Calculated properties

At the PET-MAD-S 1.6 (machine-learned potential) level, a neutral As antisite on the Sb site (AsSb) in Ga3As2Sb (space group P-4m2, No. 115) (24-atom cell, μ_i = μ_i(pure element)) shows an energy of formation of -0.46 eV.
At the HSE06 hybrid DFT level, a neutral vacant Ba site (VBa) in Ba3SnN (space group P6_3/mmc, No. 194) (30-atom cell, μ_i = μ_i(pure element)) (remark: doubtful: it includes the strain energy of another functional's geometry) shows an energy of formation of 3.07 eV.
According to HSE06 hybrid DFT, a neutral Ag vacancy in KAgSe (space group P4/nmm) (24-atom cell, from the pure elements) (remark: doubtful: it includes the strain energy of another functional's geometry) has an energy of formation of 1.19 eV.
According to MACE-MPA-0 (machine-learned potential), a neutral vacant Co site (VCo) in MnCo2Al (space group P4/mmm, No. 123) (32-atom cell, μ_i = μ_i(pure element)) has an energy of formation of 1.41 eV.
At the r2SCAN meta-GGA level, a neutral As antisite on the Se site (AsSe) (site 3 of 4) in AgTl2AsSe4 (space group P1, No. 1) (32-atom cell, μ_i = μ_i(pure element)) (remark: doubtful: it includes the strain energy of another functional's geometry) shows an energy of formation of 1.04 eV.
At the r2SCAN meta-GGA level, a neutral Ir-on-Bi antisite in IrAgBi2O8 (space group P2/m) (24-atom cell, from the pure elements) shows an energy of formation of 0.88 eV.
According to r2SCAN meta-GGA, a neutral vacant I site (VI) in LiNi2IO6 (space group R3, No. 146) (40-atom cell, μ_i = μ_i(pure element)) (remark: doubtful: it includes the strain energy of another functional's geometry) has an energy of formation of 6.18 eV.
According to vdW-DF2, a neutral vacant In site (VIn) (site 2 of 2) in In5Ga3Te8 (space group I4/mmm, No. 139) (32-atom cell, μ_i = μ_i(pure element)) (remark: doubtful: it includes the strain energy of another functional's geometry) has an energy of formation of 0.33 eV.
According to r2SCAN meta-GGA, a neutral vacant Ir site (VIr) in ScFeIrRh (space group F-43m, No. 216) (32-atom cell, μ_i = μ_i(pure element)) has an energy of formation of 1.37 eV.
At the DFT (PBEsol) level, a neutral F vacancy in K2AgCuF6 (space group I4/mmm) (30-atom cell, from the pure elements) shows an energy of formation of 2.58 eV.
According to DFT (PBEsol), a neutral In-on-Sn antisite in In9GaSn2 (space group P4/mmm) (24-atom cell, from the pure elements) has an energy of formation of 0.04 eV.
At the HSE06 hybrid DFT level, the neutral Sc self-interstitial (Sc_i) in Sc6As5Se (space group C2/m, No. 12) (36-atom cell, μ_i = μ_i(pure element)) (remark: doubtful: it includes the strain energy of another functional's geometry) shows an energy of formation of 4.74 eV.
According to BEEF-vdW, neutral H in an interstitial position (H_i) in SrMgAg5 (space group I-4m2, No. 119) (28-atom cell, μ_i = μ_i(pure element)) (remark: doubtful: it includes the strain energy of another functional's geometry) has an energy of formation of 0.53 eV.
According to PET-OMat-S (machine-learned potential), a neutral vacant P site (VP) (site 3 of 5) in In2Al6P5As3 (space group P3m1, No. 156) (48-atom cell, μ_i = μ_i(pure element)) has an energy of formation of 2.02 eV.
According to HSE06 hybrid DFT, a neutral As antisite on the Sn site (AsSn) in SnAs (space group I4mm, No. 107) (supercell size: 32 atoms, chemical potential limit: Sn-rich) (remark: doubtful: it includes the strain energy of another functional's geometry) has an energy of formation of 0.74 eV.
At the PET-OMat-S (machine-learned potential) level, neutral Li in an interstitial position (Li_i) in BeB2C2 (space group Pmmn, No. 59) (40-atom cell, μ_i = μ_i(pure element)) shows an energy of formation of -0.36 eV.